Crystal & Symmetry & Case & Theory & Remark & Result \\
\hline
tetragonal NbRhPtZn & I-4m2 & - & DFT-LDA & - & density of states N(E) averaged over approximately E$_F$ ± 0.2 eV 0.424 states/eV per atom; Fermi-surface average of v$_F$ 3.460 10⁵ m/s \\
Ti6PdIn & Pm-3 & - & LAK & doubtful: the average over energy may be far from the value at the Fermi level itself, and can even change the other way & density of states N(E) averaged over approximately E$_F$ ± 0.2 eV 1.076 states/eV per atom \\
hexagonal Fe$_3$Sn$_2$Pb & P-6m2 & - & AM05 & - & density of states N(E) averaged over approximately E$_F$ ± 0.2 eV 0.778 states/eV per atom; spin polarisation in the vicinity of the Fermi level -23.55 %; maximum site-projected spin moment 2.340 Bohr magnetons \\
hexagonal TaRhPt & P6$_3$/mmc & - & DFT (r2SCAN) & - & density of states N(E) averaged over approximately E$_F$ ± 0.2 eV 0.453 states/eV per atom; polarization-averaged intraband plasma energy 2.964 eV; ab-plane unscreened plasma frequency 2.899 eV; ω$_p$ ∥ c 3.090 eV; product of resistivity and electron mean free path, averaged over directions 28.28 10⁻¹⁶ Ω m²; basal-plane ρλ 29.43 10⁻¹⁶ Ω m² \\
tetragonal ordered AlSb$_{0.5}$As$_{0.5}$ & P4/mmm & under uniaxial strain of -1.2% in the [110] direction & DFT (r2SCAN) & - & density of states N(E) averaged over approximately E$_F$ ± 0.2 eV 0.495 states/eV per atom; energy difference ΔE with respect to the unstrained lattice 1.158 meV/atom; uniaxial tensile stress (negative in compression) -1.471 GPa \\
Ru6GeSi2 & P-6 & - & BEEF-vdW & - & density of states N(E) averaged over approximately E$_F$ ± 0.2 eV 0.796 states/eV per atom \\
PtNiS4 & C2/m & - & revTPSS & - & density of states N(E) averaged over approximately E$_F$ ± 0.2 eV 0.307 states/eV per atom \\
trigonal V$_6$N$_2$O & P-31m & - & DFT-LDA & - & density of states N(E) averaged over approximately E$_F$ ± 0.2 eV 0.645 states/eV per atom \\
tetragonal Mg$_2$Hf$_3$Cu & P4/mmm & - & hybrid DFT (HSE06) & - & density of states N(E) averaged over approximately E$_F$ ± 0.2 eV 0.805 states/eV per atom \\
rock-salt TiN & Fm-3m & +2.4% biaxial strain in the (111) plane, other dimensions held & HISS & - & density of states N(E) averaged over approximately E$_F$ ± 0.2 eV 0.328 states/eV per atom; Fermi-surface average of v$_F$ 9.150 10⁵ m/s; energy difference ΔE with respect to the unstrained lattice 25.20 meV/atom; average in-plane normal stress (+ tensile, − compressive) 17.20 GPa \\
CsCl-type PdCu & - & - & LAK & - & density of states N(E) averaged over approximately E$_F$ ± 0.2 eV 0.668 states/eV per atom; Fermi-surface average of v$_F$ 3.806 10⁵ m/s \\
LaCoIn5 & P4/mmm & - & MS1 & - & density of states N(E) averaged over approximately E$_F$ ± 0.2 eV 0.383 states/eV per atom \\
HfTi2N2 & Immm & at 10 GPa & DFT-LDA & - & density of states N(E) averaged over approximately E$_F$ ± 0.2 eV 0.376 states/eV per atom \\
tetragonal Ti$_2$W & I4/mmm & - & hybrid DFT (HSE06) & - & density of states N(E) averaged over approximately E$_F$ ± 0.2 eV 1.120 states/eV per atom; Fermi-surface average of v$_F$ 3.346 10⁵ m/s \\
Pt7Au & Fm-3m & - & MS2 & - & density of states N(E) averaged over approximately E$_F$ ± 0.2 eV 1.430 states/eV per atom \\
tetragonal Nb$_5$Mo$_3$ & P4/mmm & P = 1.5 GPa & WC & - & density of states N(E) averaged over approximately E$_F$ ± 0.2 eV 0.760 states/eV per atom \\
rhombohedral Fe$_2$Co$_2$Al & R-3m & - & DFT-LDA & - & density of states N(E) averaged over approximately E$_F$ ± 0.2 eV 0.625 states/eV per atom; spin polarisation in the vicinity of the Fermi level -26.28 %; maximum site-projected spin moment 2.405 Bohr magnetons \\
trigonal AgNiSb$_2$ & P-3m1 & - & hybrid DFT (HSE06) & - & density of states N(E) averaged over approximately E$_F$ ± 0.2 eV 0.272 states/eV per atom; Fermi-surface average of v$_F$ 9.156 10⁵ m/s \\
H-phase Ti$_2$AlN & - & under uniaxial strain of -2% in the [1-100] direction & hybrid DFT (HSE06) & - & density of states N(E) averaged over approximately E$_F$ ± 0.2 eV 0.347 states/eV per atom; energy difference ΔE with respect to the unstrained lattice 5.446 meV/atom; uniaxial tensile stress (negative in compression) -6.895 GPa \\
hexagonal NbRu$_7$ & P-6m2 & - & optB86b-vdW & - & density of states N(E) averaged over approximately E$_F$ ± 0.2 eV 0.886 states/eV per atom \\
ZrAuIn & P63mc & - & DFT (PBEsol) & - & density of states N(E) averaged over approximately E$_F$ ± 0.2 eV 0.321 states/eV per atom; Voigt–Reuss–Hill shear modulus 54.09 GPa; aggregate Young's modulus Y (VRH) 139.9 GPa; elastic stiffness c11 217.7 GPa; elastic stiffness c12 112.5 GPa; elastic stiffness c13 71.19 GPa \\
cubic TaMn$_4$Ru & F-43m & - & r2SCAN+rVV10 & - & density of states N(E) averaged over approximately E$_F$ ± 0.2 eV 0.875 states/eV per atom \\
orthorhombic VMo & Cmmm & in the VAl lattice & vdW-DF-cx & - & density of states N(E) averaged over approximately E$_F$ ± 0.2 eV 0.976 states/eV per atom; Fermi-surface average of v$_F$ 4.861 10⁵ m/s \\
NbW & Cmme & - & HSEsol & - & density of states N(E) averaged over approximately E$_F$ ± 0.2 eV 0.571 states/eV per atom; Fermi-surface average of v$_F$ 6.489 10⁵ m/s \\